First-principles data

We ran r²SCAN on an O atom (bonded to 4 In; 3.01 Å from the defect) at an O vacancy (charge +2; the missing O was bonded to 3 In; nearest metals In at 1.7 Å, In at 2.3 Å, In at 2.4 Å, In at 3.1 Å and In at 3.3 Å) in amorphous mixed oxide of indium, gallium and zinc in the atomic proportions 10:1:1 (remark: such values missed their lab check; a learned potential made the glass; includes a lasting rearrangement of the glass; the sign means little, as η is near 1) and found that its ¹⁷O quadrupolar coupling constant C_Q is 2.63 MHz and its quadrupolar asymmetry parameter η_Q is 0.91. When a neutral Ti vacancy in TiN (Fm-3m) (rich limits set by the pure elements or spontaneous vacancies, ignoring other compounds) is calculated with RPBE on r²SCAN geometries (remark: not checked against measurements), the formation energy in the Ti-rich limit is 1.76 eV and the formation energy in the N-rich limit is 0.00 eV. When a surface Al atom (bonded to 3 N, and to F of the adsorbate; 0.1 Å above the adsorbate-free surface's top heavy atom) beside reacted HF (split into F (on Al) and H (on N)) on pristine AlN(10-10) (coverage 1.08 per nm²) is calculated with r²SCAN ΔSCF on r²SCAN+rVV10 geometries (remark: its lab check passed, but had no case like this; other products may be lower), the Al 2p3/2 core-level shift with respect to the substrate line is 0.66 eV, the initial-state contribution to the Al 2p3/2 core-level shift relative to the substrate peak is 0.12 eV and the screening component of the substrate-referenced aluminum 2p3/2 binding-energy shift is 0.54 eV. We ran rev-vdW-DF2//r²SCAN+rVV10 on Cl2 on a-Si3N4 with 4.3 NH2 and 4.3 NH per nm² (coverage 0.86 per nm², intact) (remark: not checked against measurements; one small patch, and a learned potential made the glass; the surface is metastable, as it has a lower form) and found that its adsorption energy (negative if bound) is -1.05 eV. We ran r²SCAN+rVV10 on rev-vdW-DF2 geometries on an ordered monolayer of the thiol C11H25NS (R-SH → RS* + ½ H2, R = 11-aminoundecyl) on bare Au(111) (3.92 molecules per nm², 2 per cell) (remark: not checked against measurements; without the metal adatoms that real thiolates bind; without the herringbone reconstruction) and found that its reaction energy per molecule relative to the uncoated surface and gas-phase molecules (negative = favorable) is -1.62 eV. When an ethylbenzene adlayer on Mo(110) (1.75 nm² cell, PhEt: ethylbenzene) is calculated with rev-vdW-DF2 (remark: a forced packing, past saturation), the WF at 2.9 per nm² is 3.25 eV and the layer-averaged Bader charge of the adsorbates at a surface density of 2.9 nm⁻² is -0.97 e. When the dissociation of adsorbed MoOBr4 into adsorbed MoBr4 and O on Mo/N-terminated β-Mo2N(001) is calculated with rev-vdW-DF2 (remark: this method puts whole depositions too far uphill), the reaction energy at infinite separation of the adsorbed species is -0.30 eV. We ran ωB97M-V//ωB97X-D3(BJ) on gaseous Cu(O2CH)2⁻ (rearranged, anion of: bis(formato)copper) and found that its ground state multiplicity M is 1. When B on Si's site next to interstitial Fe in diamond cubic Si (Fd-3m) (charge 0, C3v symmetry) is calculated with RPBE at r²SCAN's lattice (remark: further local modes may be missing), the mean bond length d_B–Si from the defect B to its 4 nearest Si atoms (64-atom host supercell, 1×1×1 k-mesh) is 2.109 Å. When SiCl2I2(ads) on TiSi2(021) (C49 structure, Si termination, a < c < b) is calculated with optB88-vdW//rev-vdW-DF2 (remark: the same calculation in rev-vdW-DF2 missed its lab check), the adsorption energy E_ads (negative = bound) is -0.69 eV and the formation energy w.r.t. HCl(g) + SiH4(g) + HI(g) + H2(g) is -3.64 eV. When the reaction Ru(tmm)(CO)3 → Ru(tmm)(CO)2* + CO (Ru(tmm)(CO)3 = tricarbonyl(trimethylenemethane)ruthenium) at a full inhibitor layer of acetylacetone (enol) (bound by Hacac + OH* → C5H7O2* + H2O; 3.3 per nm²), less one molecule per cell, on amorphous HfO2 with 6.7 OH per 100 Å² of surface (1.19 nm² cell) is calculated with HSE06-D3(BJ)//r²SCAN+rVV10 (remark: not checked against measurements; one patch of a glass that a learned potential made), the reaction energy to the adsorbed products, relative to the separated reactants is 1.26 eV and the ΔE_r for non-interacting reactants going to non-interacting products is 1.08 eV. When the reaction O-H* + ZrCl4 → O-ZrCl3* + HCl at a full inhibitor layer of (dimethylamino)trimethylsilane (bound by SiMe3(NMe2) + H* → SiC3H9* + C2H7N; 2.8 per nm²) on amorphous SiO2 with 4.1 OH per 100 Å² of surface (1.45 nm² cell, gas at 10 Pa) is calculated with transition-state theory on HSE06-D3(BJ)//r²SCAN+rVV10 (remark: not checked against measurements; one patch of a glass that a learned potential made; the slab has a lower form; with estimated vibrations), the Arrhenius activation energy E_a with the adsorbed state as initial state, T = 250 °C is 1.22 eV, the log10 of the rate constant from the adsorbed state in s⁻¹ at 250 °C is -0.6, the log10(k_−1/s⁻¹) for the reverse step at 250 °C is 10.5 and the lg of the reactive collision probability at the surface at 250 °C is -11.3.